DFT results

CsNaPdH2 [No. 107] | r2SCAN shifted to the HSE06 gap | linear absorption coefficient (direct transitions, 589 nm) 28 per μm
RbUBr4 [No. 15] | r2SCAN+U shifted to the HSE06 gap | linear absorption coefficient (direct transitions, 589 nm) 1.1 per μm | theoretical maximum power conversion efficiency of a 0.5 μm thick solar cell from direct absorption 17.6 %
C10H6N2O4S2 [No. 14] | r2SCAN+rVV10 shifted to the HSE06 gap | linear absorption coefficient (direct transitions, 589 nm) 9.8 per μm
C16H14N2O5 [P-1] | r2SCAN+rVV10 shifted to the HSE06 gap | linear absorption coefficient (direct transitions, 589 nm) 44 per μm
C4N5S3 [No. 2] | r2SCAN+rVV10 shifted to the HSE06 gap | linear absorption coefficient (direct transitions, 589 nm) 28 per μm
Cs3NpS4 [No. 65] | r2SCAN+rVV10 shifted to the HSE06 gap | linear absorption coefficient (direct transitions, 589 nm) 13 per μm
Tl3YNp2Te6 [No. 12] | r2SCAN+rVV10 shifted to the HSE06 gap | linear absorption coefficient (direct transitions, 589 nm) 7.4 per μm
Ca2N2I [No. 15] | r2SCAN shifted to the HSE06 gap | linear absorption coefficient (direct transitions, 589 nm) 29 per μm
K2HfSnTe4 [No. 10] | r2SCAN+rVV10 shifted to the HSE06 gap | linear absorption coefficient (direct transitions, 589 nm) 39 per μm
C4H4CoN2O10V4 [No. 11] | r2SCAN+rVV10 shifted to the HSE06 gap | linear absorption coefficient (direct transitions, 589 nm) 23 per μm
NaPdCl4 [No. 14] | r2SCAN+rVV10 shifted to the HSE06 gap | linear absorption coefficient (direct transitions, 589 nm) 14 per μm
LiBa3IrO6 [No. 15] | r2SCAN shifted to the HSE06 gap | linear absorption coefficient (direct transitions, 589 nm) 13 per μm | theoretical maximum power conversion efficiency of a 0.5 μm thick solar cell from direct absorption 23.8 %
Li2TlReBr8 [P-1] | r2SCAN+rVV10 shifted to the HSE06 gap | linear absorption coefficient (direct transitions, 589 nm) 11 per μm
CrP5O15 [No. 11] | r2SCAN+U+rVV10 shifted to the HSE06 gap | linear absorption coefficient (direct transitions, 589 nm) 10 per μm
KCd2MnBr8 [No. 2] | r2SCAN+U+rVV10 shifted to the HSE06 gap | linear absorption coefficient (direct transitions, 589 nm) 13 per μm
BaTi6O12 [C2/m] | r2SCAN+U shifted to the HSE06 gap | linear absorption coefficient (direct transitions, 589 nm) 15 per μm
C20H18Br4Cl2I2N2O2 [No. 2] | r2SCAN+rVV10 shifted to the HSE06 gap | linear absorption coefficient (direct transitions, 589 nm) 6.2 per μm
BiNiUO6 [No. 147] | r2SCAN+U shifted to the HSE06 gap | linear absorption coefficient (direct transitions, 589 nm) 8.2 per μm
Na2CaIrCl8 [No. 10] | r2SCAN+rVV10 shifted to the HSE06 gap | linear absorption coefficient (direct transitions, 589 nm) 10 per μm
SrMoSiO5 [C2/c] | r2SCAN+U shifted to the HSE06 gap | linear absorption coefficient (direct transitions, 589 nm) 11 per μm
Cs2PdI6 [No. 139] | r2SCAN+rVV10 shifted to the HSE06 gap | linear absorption coefficient (direct transitions, 589 nm) 30 per μm
AuV2O6 [No. 72] | r2SCAN+U shifted to the HSE06 gap | linear absorption coefficient (direct transitions, 589 nm) 1.6 per μm
Rb2Na2HgAs2 [R-3m] | r2SCAN+rVV10 shifted to the HSE06 gap | linear absorption coefficient (direct transitions, 589 nm) 4.6 per μm
CaWN3 [No. 12] | r2SCAN shifted to the HSE06 gap | linear absorption coefficient (direct transitions, 589 nm) 7.8 per μm
TlAg2SnBr8 [No. 2] | r2SCAN+rVV10 shifted to the HSE06 gap | linear absorption coefficient (direct transitions, 589 nm) 5.7 per μm
Ag5Ni2F12 [No. 12] | r2SCAN+U shifted to the HSE06 gap | linear absorption coefficient (direct transitions, 589 nm) 25 per μm
C24H22I6S6 [No. 2] | r2SCAN+rVV10 shifted to the HSE06 gap | linear absorption coefficient (direct transitions, 589 nm) 11 per μm
KAuTe3 [No. 15] | r2SCAN+rVV10 shifted to the HSE06 gap | linear absorption coefficient (direct transitions, 589 nm) 33 per μm
K2Tl2OsO6 [No. 12] | r2SCAN shifted to the HSE06 gap | linear absorption coefficient (direct transitions, 589 nm) 28 per μm
C18H11N3O2 [No. 1] | r2SCAN+rVV10 shifted to the HSE06 gap | linear absorption coefficient (direct transitions, 589 nm) 7.8 per μm
NaCeCu2Cl8 [No. 2] | r2SCAN+U shifted to the HSE06 gap | linear absorption coefficient (direct transitions, 589 nm) 12 per μm
AgBiVO5 [No. 2] | r2SCAN shifted to the HSE06 gap | linear absorption coefficient (direct transitions, 589 nm) 48 per μm